DFT results

monoclinic InGaZnO₄ (space group P2/m, monoclinic), O-site N complexed with O-site N, Ga/Zn row ordering, q = +2, point group C1; HSE06 at r²SCAN's lattice (remark: the ground state's spin is unsure); bond length r(N–N) in the defect center: 1.281 angstrom